Calculated properties

We ran DFT (r2SCAN) on a (010)-oriented film of Zr3Fe2Si4 (roughly 8 angstroms thick, using the ordered phase's crystallographic axes) (remark: doubtful) and found that its electron work function is 4.27 eV. We ran r2SCAN+D3(BJ)-ATM on the PtYbGe (010) surface (Pnma) (thickness t = 6.5 Å) and found that its electron work function is 3.91 eV. We ran DFT (PBEsol) on the Zr5Sc4 (110) surface (I4/mmm) (thickness t = 13.5 Å) and found that its electron work function is 3.34 eV. When the (11-20) surface of Ta2Nb2CN3 (P-3m1) (4.6 Å film) is calculated with TASK, the electron work function is 3.50 eV. We ran DFT (PBEsol) on the (010) surface of Hf2MoPtSi2 (Pmn21) (13.4 Å film) and found that its electron work function is 4.75 eV. We ran r2SCAN+rVV10 on the Cr2WTa (110) surface (Fm-3m) (thickness t = 8.6 Å) and found that its electron work function is 4.88 eV. When the (100) surface of CoSi (Pnma) (10.6 Å film) is calculated with PBEsol+SOC, the electron work function is 4.96 eV. As measured, CoSi (P213) has a work function of 4.87 eV (polycrystal). We ran hybrid DFT (HSE06) on the Sc6Mg2O (111) surface (Fm-3m) (thickness t = 20.8 Å) and found that its electron work function is 3.90 eV. When the Ga2InZnBa (010) surface (Imm2) (thickness t = 11.3 Å) is calculated with hybrid DFT (HSE06), the electron work function is 3.52 eV. We ran DFT (r2SCAN) on Br substituting for S (next to 1 Hf and 2 Zr) in a sheet of TaZrHfS6 (1 of 18 replaced) (remark: doubtful: the cells may differ in a second way, such as a distortion that only some of them made, so their differences needn't come from the stated change) and found that its electron work function is 5.10 eV. We ran r2SCAN+rVV10 on the (110) surface of Ti4WCo3 (P4/mmm) (4.3 Å film) and found that its electron work function is 4.19 eV. We ran mBEEF on the GaZn2CaSi (100) surface (I-4m2) (thickness t = 8.0 Å) and found that its electron work function is 4.09 eV. When the InTa4 (100) surface (C2/m) (thickness t = 20.3 Å) is calculated with MVS, the electron work function is 4.15 eV. When a (101)-oriented film of MoW2 (approximately 12 Å thick, {310} in cubic notation, with tantalum replacing the outermost tungsten) is calculated with DFT (r2SCAN), the electron work function is 3.82 eV. When the (10-10) surface of NiPo (P63/mmc) (14.4 Å film) is calculated with HSE12s, the electron work function is 4.47 eV. When the Sn2Ag4Ba3 (110) surface (C2/m) (thickness t = 8.9 Å) is calculated with DFT (r2SCAN), the electron work function is 3.39 eV. We ran hybrid DFT (HSE06) on the (010) surface of AuAl (Pnma) (8.8 Å film) and found that its electron work function is 4.21 eV. When the (100) surface of CaIrCoSi2 (I-4m2) (5.9 Å film) is calculated with optB88-vdW (remark: doubtful), the electron work function is 4.02 eV. We ran DFT (r2SCAN) on the Ru2Mo3Nb4 (10-10) surface (P-3m1) (thickness t = 7.7 Å) and found that its electron work function is 3.92 eV. When a 2D form of MnGeSe4 (P2/m) (1L) is calculated with r2SCAN+rVV10 (remark: doubtful), the electron work function is 5.72 eV. When the Mo10Ta (100) surface (C2/m) (thickness t = 11.2 Å) is calculated with vdW-DF-C09, the electron work function is 3.52 eV. We ran HSE03 on the (100) surface of V3PtN (C2/m) (17.6 Å film) and found that its electron work function is 4.88 eV. We ran DFT (r2SCAN) on the (001) surface of LaZrCu (Cmcm) (12.3 Å film) and found that its electron work function is 3.44 eV. When the (010) surface of Ag3Cd2BiO6 (C2/m) (15.2 Å film) is calculated with WC (remark: doubtful), the electron work function is 5.22 eV.